Calculated properties

anatase (O2Ti), point defect Cr_{Ti}, charge -1, spin 3/2, about D2d symmetry, nucleus: Ti with 6 O at 1.90 to 2.01 Å, 3.01 Å from the atom with the most spin, mean of 4 alike by PBEsol on HSE06 geometries (remark: not checked against measurements) => nuclear quadrupole coupling constant CQ of ⁴⁷Ti -6.53 MHz
splitting of surface-bound AlH(CH3)2 into surface-bound Al(CH3)2 and H on the Al/Ni-terminated (110) face of NiAl already carrying 22.4 adsorbed nickel atoms per square nanometer, simulation cell of 0.94 nm² in the surface plane by RPBE//rev-vdW-DF2 => ETS − E(gas-phase reactant) -1.80 eV, TS energy shift, covered minus clean surface, gas-referenced -0.79 eV
oxygen interstitial close to the amorphous HfO2/amorphous In3GaZn2O8 interface, 0.3 Å into amorphous In3GaZn2O8 from interface 2, bonded to 1 Hf + 1 In + 1 O at charge 0 and to 2 Hf + 1 In at charge -2 by DFT-HSE06 (remark: one site in one model; not converged with the cell's size; its depth differs with its charge; this method missed its lab check) => effective electron correlation energy, U_eff, of the defect in charge state -1 -1.33 eV
[Y(C2H4NO2)(OH)(H2O)5]⁺ dissolved in water, dodecahedral, singlet, ligand bound by 1 amine N and 1 carboxyl O; ligand, in any protonation state: glycinate by ωB97M-V/SMD//B3LYP-D4 with no outer waters => highest occupied molecular orbital (HOMO) energy -10.005 eV, E_LUMO (possibly a diffuse state) 0.421 eV, solvation energy from a continuum solvent model -489.9 kJ mol⁻¹, dipole moment about the center of mass 22.64 D
AsGa, O_{As}-Sn_{Ga} complex, charge +1, spin 1/2, about C3v symmetry, nucleus: As with 4 Ga at 2.44 to 2.46 Å, 4.81 Å from the atom with the most spin, mean of 3 alike by DD-PBE0 on HSE06 geometries (remark: this charge is never the stable one) => atomic spin population (Voronoi partitioning) 0.001 electrons
reaction Rh(C2H4)2(acac)* → Rh(C2H4)(acac)* + C2H4* on Rh(211) precovered with 7.9 O per nm², 1.78 nm² cell, acac: acetylacetonate by harmonic transition-state theory on rev-vdW-DF2 (remark: this method missed its lab check on clean surfaces' barriers; the surface itself rearranges; any barrier to entering the layer is left out; DFT didn't follow the whole path; may be too fast, as any rise to the separated fragments isn't counted) => base-10 logarithm of the reaction probability per incident gas molecule at 300 °C, if not blocked by the layer -2.9
metathesis reaction TaHF4 + AlH3 → TaH2F3 + AlH2F in the gas phase by collision-limit rate theory on PBE0-D3(BJ)//ωB97X-D3(BJ) (remark: not checked against measurements; no saddle was found, and the real rate may be far lower; the pair may be trapped as a complex) => log10 of an upper bound on the high-pressure-limit rate coefficient in cm³ molecule⁻¹ s⁻¹ at 100 °C -9.5, log10 of an upper bound on the high-pressure-limit rate coefficient in cm³ molecule⁻¹ s⁻¹ at 200 °C -9.4, log10 of an upper bound on the high-pressure-limit rate coefficient in cm³ molecule⁻¹ s⁻¹ at 300 °C -9.4, log10 of an upper bound on the high-pressure-limit rate coefficient in cm³ molecule⁻¹ s⁻¹ at 400 °C -9.3
gas-phase silylation Ir(EtCp)(CO)2 + SiH4 → Ir(SiH3)(CO)2 + EtCpH, EtCpH: 1-ethylcyclopentadiene by ωB97M-V//ωB97X-D3(BJ) (remark: not checked against measurements) => enthalpy of reaction at 298 K 154.1 kJ mol⁻¹, reaction free energy ΔG at 100 °C and 1 bar 134.0 kJ mol⁻¹, reaction free energy ΔG at 200 °C and 1 bar 128.5 kJ mol⁻¹, reaction free energy ΔG at 300 °C and 1 bar 123.0 kJ mol⁻¹, reaction free energy ΔG at 400 °C and 1 bar 117.6 kJ mol⁻¹
(2×1) Si(100) with Cl on every dimer atom, one each, etch step (*Si)SiCl3 + Br(g) → *Si• + SiBrCl3(g) (Br• breaking the last Si-Si back bond; once the site has reacted with 2 Cl2), lateral cell area of 1.18 nm² by r2SCAN+rVV10 (remark: this method missed its lab check on barriers; a lower path may exist; includes the strain of a crowded layer; semilocal DFT tends to lower or remove radicals' barriers; without the halogen atom's spin-orbit coupling) => transition state energy with respect to the separated reactants 0.27 eV
luzonite-type AlAs4Ga3, point defect Sc_{Ga}, ordered phase of the alloy by DFT-HSE06 => shortest Sc–As bond length, q = 0 2.60 Å, Sc dopant offset from the lattice site at q = 0 0.02 Å
the reaction Ru(CH3)Cp(CO)2* → Ru(CH3)(CO)2* + (Cp)* on Ru(0001) precovered with 10.1 O per nm², 1.59 nm² cell by r2SCAN+rVV10//rev-vdW-DF2 (remark: the same calculation in rev-vdW-DF2 missed its lab check on clean surfaces' barriers; DFT didn't follow the whole path) => activation energy (Ea) relative to the adsorbed reactant state 2.48 eV, ETS − E(gas-phase reactant) 0.65 eV
GaN(10-10) with NH2 on every surface Ga and H on every surface N, one per atom, reaction NH2* + N2H4 → NHNH2* + NH3 (surface group's replacement), 0.99 nm² slab cell by r2SCAN+rVV10 => q_Bader of the reacting Ga atom at the TS 1.73 e, q_Bader of the reacting H atom at the TS 0.51 e
reaction TaI5(g) + 3/2 [AlI3]2(g) + 7 H2(g) → Al3Ta(s) + 14 HI(g) by RPBE//rev-vdW-DF2 (remark: this method missed its lab check, putting depositions too far uphill) => ΔEel for the reaction 10.90 eV, Gibbs reaction energy at 200 °C, all gases at 1 bar each 7.24 eV, Gibbs reaction energy at 300 °C, all gases at 1 bar each 6.57 eV, Gibbs reaction energy at 400 °C, all gases at 1 bar each 5.91 eV
reactant complex of the protolysis reaction NiCl2 + (CH3)2NNH2 → Ni(CH3N(CH3)NH)Cl + HCl in the gas phase, spin triplet by ωB97X-D3(BJ) => d(H–Cl) for the bond formed by the reaction 3.20 Å, Mayer bond order of the new H–Cl bond made by the reaction 0.00
ZnTe (F-43m) at a substitutional Al doping level of 5.6×10²⁰ cm⁻³ (Zn-site dopant fraction x = 3.12%), ordered doping with neutral centers, lattice parameters constrained to undoped r2SCAN+rVV10 values, excluding spin-orbit coupling by DFT-r2SCAN (remark: not checked against measurements) => rigid-band EF − E_CBM of the pure host at equal electron concentration 0.576 eV, DOS at the Fermi level in the rigid-band approximation (undoped host, same electron density) 3.6e+21 per eV per cm³
SnF4(001), reaction Sn* + 4 F* + 2 CO(g) → Sn vacancy + SnF4(CO)2(g) at a top Sn atom (originally bonded to 6 F), lateral cell area of 1.65 nm² by r2SCAN+rVV10 (remark: not checked against measurements) => overall reaction energy per removed atom 3.94 eV